## Ca3MnGa3Ge2 (P-62m), (10-10) surface, 12.0 Å film
GGA-PBEsol results
surface energy σ: 1.04 J m⁻²

## PtPdSi2 (Pmc21, No. 26), (010) slab, slab thickness = 6.0 Å
DFT-LDA results
remark: doubtful: it includes the strain energy of another functional's geometry
surface energy σ: 2.46 J m⁻²

## ordered Ga0.5Al0.5Sb (Pmn21, No. 31), (100) slab, slab thickness = 13.0 Å
r2SCAN meta-GGA results
surface energy σ: 0.53 J m⁻²

## ZrTiO4 (I41md), (110) surface, 7.1 Å film
GGA-PBEsol results
surface energy σ: 1.03 J m⁻²

## Ta2NbWC4 (R3m, No. 160), (11-20) slab, slab thickness = 6.2 Å
HSE06 hybrid DFT results
remark: doubtful: it includes the strain energy of another functional's geometry
surface energy σ: 3.19 J m⁻²

## CaCu2Al (R3m, No. 160), (11-20) slab, slab thickness = 8.3 Å
HSE06 hybrid DFT results
remark: doubtful: it includes the strain energy of another functional's geometry
surface energy σ: 1.09 J m⁻²

## TaRh2 (I41/amd, No. 141), (101) slab, slab thickness = 7.6 Å
MACE-MPA-0 (machine-learned potential) results
surface energy σ: 2.57 J m⁻²

## HfAuAg (P4/mmm), (110) surface, 5.0 Å film
r2SCAN+SOC results
remark: doubtful: it includes the strain energy of another functional's geometry
surface energy σ: 1.24 J m⁻²

## Y2ScAlO6 (P21/c, No. 14), (010) slab, slab thickness = 5.5 Å
GGA-PBEsol results
surface energy σ: 1.42 J m⁻²

## FeCo2Ni (R3m, No. 160), (11-20) slab, slab thickness = 4.9 Å
HSE06 hybrid DFT results
remark: doubtful: it includes the strain energy of another functional's geometry
surface energy σ: 1.90 J m⁻²

## LaRhGa3 (I4mm, No. 107), (100) slab, slab thickness = 4.3 Å
GGA-PBEsol results
surface energy σ: 1.29 J m⁻²

## TaIr (I41/amd), (101) surface, 10.6 Å film
HSE06 hybrid DFT results
remark: doubtful: it includes the strain energy of another functional's geometry
surface energy σ: 3.35 J m⁻²

## lanthanum vanadate (P4/nbm, No. 125), (100) slab, slab thickness = 11.5 Å
HSE06 hybrid DFT results
surface energy σ: 0.40 J m⁻²

## Ti2NbSb (P4/mmm, No. 123), (110) slab, slab thickness = 12.2 Å
HSE06 hybrid DFT results
remark: doubtful: it includes the strain energy of another functional's geometry
surface energy σ: 1.53 J m⁻²

## Co2Pt2Ni3 (I4/mmm, No. 139), (101) slab, slab thickness = 7.8 Å
PET-OMat-S (machine-learned potential) results
surface energy σ: 2.20 J m⁻²

## BeCdSe2 (Pmn21, No. 31), (100) slab, slab thickness = 7.8 Å
HISS results
remark: doubtful: it includes the strain energy of another functional's geometry
surface energy σ: 0.33 J m⁻²

## YZr4N4 (I4/m, No. 87), (001) slab, slab thickness = 9.1 Å
DFT-LDA results
remark: doubtful: it includes the strain energy of another functional's geometry
surface energy σ: 1.78 J m⁻²

## Sc4Co2Au (R-3m), (0001) surface, 7.1 Å film
WC results
remark: doubtful: it includes the strain energy of another functional's geometry
surface energy σ: 1.28 J m⁻²

## WCuAl (P3112, No. 151), (0001) slab, slab thickness = 8.5 Å
r2SCAN+SOC results
remark: doubtful: it includes the strain energy of another functional's geometry
surface energy σ: 1.80 J m⁻²

## Ca2NiCuSn4 (Amm2, No. 38), (010) slab, slab thickness = 6.5 Å
HSE06 hybrid DFT results
remark: doubtful: it includes the strain energy of another functional's geometry
surface energy σ: 0.79 J m⁻²

## lithium orthoniobate (I4/mmm, No. 139), (100) slab, slab thickness = 4.1 Å
HSE06 hybrid DFT results
surface energy σ: 0.38 J m⁻²

## V5Sb4 (I4/m, No. 87), (110) slab, slab thickness = 13.8 Å
r2SCAN+D3(BJ)+SOC results
remark: doubtful: it includes the strain energy of another functional's geometry
surface energy σ: 0.89 J m⁻²

## V2Ru (P-3m1, No. 164), (10-10) slab, slab thickness = 10.7 Å
PET-OMat-S (machine-learned potential) results
surface energy σ: 2.67 J m⁻²

## InBi3Te4 (I4/mmm), (100) surface, 9.6 Å film
SevenNet-l3i5 (machine-learned potential) results
surface energy σ: 0.13 J m⁻²